The recoil ejection of Cl from the surface of initially bare TiN(100), then modified (N replaced by 3 Cl: 2.8 per nm²) (Cl knocked outward at 0° to the surface normal, no atom higher, 2 Cl-Ti bonds to the substrate, 0.71 nm² supercell at 0 K) was studied in r²SCAN molecular dynamics (remark: not checked against measurements), where its outward kinetic energy left to the Cl once it has escaped (estimated after a recoil of 7.208 eV) equals 0.60 eV.
gas-phase CO⁺ formation via e⁻ + Ni(CO)₃(PF₃) → Ni(CO)₂(PF₃) + CO⁺ + 2e⁻ was studied in PBE0-D3(BJ)//ωB97X-D3(BJ) (remark: not checked against measurements), where its thermochemical threshold energy at 0 K equals 15.26 eV.
Within transition-state theory on optB88-vdW//r²SCAN+rVV10, the reaction Ru(tmm)(CO)3 → C7H5O3Ru* + H* (by C-H scission; Ru(tmm)(CO)3 = tricarbonyl(trimethylenemethane)ruthenium) at a full inhibitor layer of CF3COOH (bound by CF3COOH → C2O2F3* + ½ H2; 6.3 per nm²), less one molecule per cell, on bare Ru(0001) slab (surface cell area 1.57 nm², p = 10 Pa) (remark: not checked against measurements; from a constrained structure, not a true saddle; the inhibitors move aside, over an unknown barrier; the top may be a constrained point on the way into the layer; with estimated vibrations) is found to have a log10 of the net rate per site in s⁻¹, ignoring competing reactions (150 °C) of -24.9, a log10 of the net rate per site in s⁻¹, ignoring competing reactions (250 °C) of -20.5 and a log10 of the net rate per site in s⁻¹, ignoring competing reactions (350 °C) of -17.4.
interstitial hydrogen in amorphous indium gallium oxide (In:Ga = 1:1) (averaged over sites) was studied in HISS (remark: a learned potential made the glass; not checked against measurements; in r2SCAN it would probably ionise first at some sites), where its lowest single-hop barrier (charge -1, H moves among the metals) equals 0.94 eV.
wurtzite Al0.75Sc0.25N with Be on 2.08% of the cation sites and O on 2.08% of the anion sites (stress-free, one quasi-random Al35Sc12BeN47O cell) was studied in r²SCAN+rVV10, where its mean Born effective charge of Al (perpendicular to c) equals 2.61 e, its mean Born effective charge of Al (along c) equals 2.73 e, its mean Born effective charge of Sc (perpendicular to c) equals 2.97 e, its mean Born effective charge of Sc (along c) equals 3.27 e, its mean Born effective charge of Be (perpendicular to c) equals 1.75 e and its mean Born effective charge of Be (along c) equals 1.92 e.
a substrate-free MoS₂ monolayer with sulfur vacancies on 1/16 of its top-face S sites and adsorbed N₂ (associative (non-dissociative) adsorption at 0.72 nm⁻²) was studied in RPBE-D3//r²SCAN+rVV10 (remark: not checked against measurements), where its adsorption energy (negative if bound) equals -0.16 eV.
Within PBEsol, Rh(111) with Ti in a quarter of its top layer (remark: the added element's arrangement is assumed) is found to have a work function of 5.0 eV.
the gas-phase dissociative electron attachment e⁻ + PH2Cl → PHCl + H⁻ was studied in PBE0-D3(BJ)//ωB97X-D3(BJ) (remark: not checked against measurements), where its thermochemical threshold energy at 0 K equals 2.54 eV.
Within LAK with a full core hole on r²SCAN geometries, an O atom (neighbours In at 2.16 Å (which has 5 O), In at 2.27 Å (5 O), In at 2.29 Å (6 O), In at 2.38 Å (6 O); 2.02 Å from the defect) at an O vacancy (charge +2; the missing O was bonded to 3 In and 1 Ga; nearest metals In at 2.0 Å, In at 2.4 Å, In at 2.7 Å, Ga at 2.9 Å and In at 3.2 Å) in amorphous In-Ga-Zn oxide (In:Ga:Zn = 4:2:3) (1 eV broadening, energy scale calibrated to ZnO's measured peak) (remark: not checked against measurements; a learned potential made the glass) is found to have a peak cross-section of the O K-edge absorption (1st of 2 peaks) of 1.03 Mb and a peak cross-section of the O K-edge absorption (2nd of 2 peaks) of 0.61 Mb.
A Zn atom (bonded to 4 O; 2.96 Å from the defect) at interstitial H (charge +1; as a hydroxyl; nearest metals Zn at 2.5 Å, Ga at 2.7 Å, In at 2.8 Å, Zn at 2.9 Å and Zn at 3.0 Å) in amorphous InGaZnO4 of low density (5.53 g/cm³) was studied in HSE06 on r²SCAN geometries (remark: such values missed their lab check; a learned potential made the glass), where its quadrupole coupling C_Q of ⁶⁷Zn equals -25.5 MHz.
gaseous CrO2 was studied in PBE0-D3(BJ), where its Cr-O distance (centre to ligand) equals 1.585 Å, its intrinsic atomic orbital charge on the central Cr equals 1.38 e and its Bader charge on the central Cr equals 1.75 e.
Within HSE06, a Si dangling bond (backed by two Si and one O) near the interface of SiO2 on Si(001) under 1.5% biaxial tension (0.8 Å from interface 2 on the Si side) (remark: one site in one model; this method missed its lab check) is found to have an isotropic Si-29 hyperfine coupling of the atom with the most spin (charge state 0) of -480.4 MHz.